Relaxed structures from a DFT study of the reaction AlI3* → AlI2* + I* on Al-terminated γ-TiAl(110) precovered with 3.7 CH3CH(CH3)O per nm²

They can include metastable forms and reference structures, such as a clean host or a free molecule. Learned potentials proposed many of the starting structures, and made any amorphous part.

A slab (Al48C15H35O5Ti36), relaxed in rev-vdW-DF2 with the first 48 atoms held:
139
Lattice="12.1905 0 0 -4.0635 11.2331 0 0 0 27.5" pbc="T T F"
Al 0 1.404 6
Al 4.064 1.404 6
Al 8.127 1.404 6
Al 0 4.212 6
Al 4.064 4.212 6
Al 8.127 4.212 6
Al 0 7.021 6
Al 4.064 7.021 6
Al 8.127 7.021 6
Al 0 9.829 6
Al 4.064 9.829 6
Al 8.127 9.829 6
Ti 2.032 0 7.404
Ti 6.095 0 7.404
Ti 10.159 0 7.404
Ti 2.032 2.808 7.404
Ti 6.095 2.808 7.404
Ti 10.159 2.808 7.404
Ti -2.032 5.617 7.404
Ti 2.032 5.617 7.404
Ti 6.095 5.617 7.404
Ti -2.032 8.425 7.404
Ti 2.032 8.425 7.404
Ti 6.095 8.425 7.404
Al 0 1.404 8.808
Al 4.064 1.404 8.808
Al 8.127 1.404 8.808
Al 0 4.212 8.808
Al 4.064 4.212 8.808
Al 8.127 4.212 8.808
Al 0 7.021 8.808
Al 4.064 7.021 8.808
Al 8.127 7.021 8.808
Al 0 9.829 8.808
Al 4.064 9.829 8.808
Al 8.127 9.829 8.808
Ti 2.032 0 10.212
Ti 6.095 0 10.212
Ti 10.159 0 10.212
Ti 2.032 2.808 10.212
Ti 6.095 2.808 10.212
Ti 10.159 2.808 10.212
Ti -2.032 5.617 10.212
Ti 2.032 5.617 10.212
Ti 6.095 5.617 10.212
Ti -2.032 8.425 10.212
Ti 2.032 8.425 10.212
Ti 6.095 8.425 10.212
Al 0.002 1.412 11.609
Al 4.058 1.409 11.604
Al 8.123 1.411 11.621
Al 0.004 4.205 11.628
Al 4.054 4.205 11.615
Al 8.134 4.202 11.638
Al 0.003 7.029 11.633
Al 4.06 7.029 11.633
Al 8.133 7.02 11.635
Al -0.005 9.824 11.611
Al 4.057 9.829 11.615
Al 8.132 9.82 11.616
Ti 2.04 0.011 12.934
Ti 6.05 0.001 12.947
Ti 10.161 0.003 12.912
Ti 2.027 2.803 13.014
Ti 6.101 2.781 13.013
Ti -1.996 5.614 12.977
Ti 2.046 5.626 13.048
Ti 6.074 5.612 12.963
Ti -2.058 8.427 13.049
Ti 6.125 8.43 13.046
Ti 10.155 2.794 13.067
Ti 2.032 8.433 13.056
Al 0.052 1.422 14.434
Al 8.125 1.401 14.434
Al 0.002 4.215 14.362
Al 8.073 4.183 14.429
Al 4.129 4.255 14.365
Al -0.018 7.015 14.354
Al 4.1 7.021 14.351
Al 8.098 7.024 14.431
Al 0.013 9.81 14.413
Al 4.107 9.795 14.393
Al 8.139 9.842 14.439
Al 4.034 1.471 14.716
O 8.286 5.593 15.711
O 3.981 11.168 15.706
O 12.11 0.028 15.761
O 3.96 3.087 15.844
O -0.172 11.131 15.812
H 10.182 0.304 16.471
H -2.028 5.92 16.527
H -1.943 9.144 16.495
H 2.084 11.204 16.526
H 3.288 4.851 16.664
H 9.556 3.509 16.831
C 11.183 0.115 16.893
C 9.152 5.64 16.887
H 2.947 8.931 16.881
C 3.121 11.098 16.886
H 2.244 0.345 16.979
H 1.557 3.145 16.985
C 3.583 3.85 17.044
H 6.775 9.206 16.997
C -0.903 10.971 17.075
H -0.57 2.218 17.218
H 7.365 1.981 17.285
H 8.579 7.679 17.316
H -0.381 8.883 17.318
C -1.283 9.518 17.292
H 5.621 4.497 17.357
C 9.21 4.274 17.543
C 3.288 9.739 17.549
C 7.112 10.031 17.645
C 2.361 3.269 17.724
C 7.528 1.024 17.804
C 11.592 1.274 17.785
C 8.621 6.707 17.825
H 4.34 9.556 17.809
C 4.802 4.038 17.933
H 8.217 3.987 17.924
H 4.479 1.2 18.003
H 8.118 9.8 18.025
H 8.58 0.976 18.124
C 4.021 0.23 18.229
H 0.395 1.098 18.225
H 2.566 2.302 18.197
H 7.605 6.45 18.166
H 5.161 3.083 18.345
H -1.797 9.413 18.261
H 9.914 4.295 18.391
H 0.757 10.741 18.443
H 2.008 3.963 18.504
H 2.693 9.688 18.474
H 6.43 10.091 18.507
H 10.868 1.395 18.606
H 6.893 1.008 18.702
H 9.276 6.808 18.705
H 4.553 4.703 18.776
H 3.409 0.336 19.139
